Simulation summary

Task: estimate the EAM (force field) result for WTa$_6$ [Fmmm].
Answer: wavenumber of the lowest-lying optical phonon at the Brillouin zone centre (negative if imaginary) 35.45 1/cm

Q: What does MACE-MPA-0 (machine-learned potential) give for an ultrathin sheet of GaS?
A: The wavenumber of the lowest-lying optical phonon at the Brillouin zone centre (negative if imaginary) is 70.81 1/cm.